Crystal  System  Method  Remark  net growth per cycle (GPC) of Rh at 100 °C [atoms/nm²]  net growth per cycle (GPC) of Rh at 200 °C [atoms/nm²]  net growth per cycle (GPC) of Rh at 300 °C [atoms/nm²]
thermal atomic layer deposition of rhodium on Rh(100) with Rh(EtCp)(chd) as the precursor and HCOOH as the co-reactant  doses: 10 Pa for 2 s then 100 Pa for 10 s, with 5 s purges, chd: 1,3-cyclohexadiene  a mean-field microkinetic model on rev-vdW-DF2 (worse than guessing on published processes)  this model missed its lab check; the model has no sink for the precursor's carbon, so any that stays limits growth; no growth of Rh, with solid C favoured; that may be false, as this functional puts deposition too far uphill  0.00  0.00  0.038